Calculated properties

Q: What does DD-PBE0 on HSE06 geometries give for N on C's site next to interstitial F in 4H-SiC (space group P63mc) (4H polytype, charge +1, spin 1/2, on the quasi-cubic site of C, about Cs symmetry, nucleus: Si with 4 C at 1.87 to 1.88 Å, 3.94 Å from the atom with the most spin, mean of 2 alike) (remark: this charge is never the stable one)?
A: The spin density integrated over the atom's Voronoi cell is 0.007 electrons.

Q: What does r²SCAN on HSE06 geometries give for F on O's site next to P on Si's site in alpha-quartz SiO2 (space group P3221) (charge -1, spin 1/2, about C1 symmetry, nucleus: Si with 4 O at 1.59 to 1.63 Å, 4.38 Å from the atom with the most spin) (remark: this charge is never the stable one)?
A: The spin density integrated over the atom's Voronoi cell is 0.007 electrons.

Q: What does DD-PBE0 on HSE06 geometries give for substitutional copper on the hafnium site in baddeleyite-type hafnium oxide (charge -1, spin 1, about C1 symmetry, nucleus: Cu with 6 O at 1.92 to 2.31 Å, part of the defect and with the most spin) (remark: the ground state is unsure)?
A: The spin density integrated over the atom's Voronoi cell is 1.016 electrons.

Task: estimate the hybrid DFT (HSE06) result for a substitutional indium atom adjacent to a native silicon interstitial in diamond cubic silicon (space group Fd3̄m, no. 227) (charge 0, spin 1/2, about Cs symmetry, nucleus: Si with 6 Si at 2.46 to 2.80 Å and 1 In at 2.52 Å, part of the defect and with the most spin) (remark: probably depends on the cell's size).
Answer: spin density integrated over the atom's Voronoi cell 0.167 electrons, s-orbital spin population in the atom's PAW sphere 0.004 electrons, integrated p spin density inside the atomic PAW sphere 0.059 electrons and d-projected spin magnetization within the atom's PAW sphere 0.004 electrons

Q: What does hybrid DFT (HSE06) give for substitutional aluminum on the silicon site adjacent to interstitial oxygen in beta-silicon nitride (charge 0, spin 1/2, about C1 symmetry, nucleus: Si with 4 N at 1.70 to 1.78 Å, 2.43 Å from the atom with the most spin)?
A: The spin density integrated over the atom's Voronoi cell is 0.001 electrons and the d-projected spin magnetization within the atom's PAW sphere is 0.001 electrons.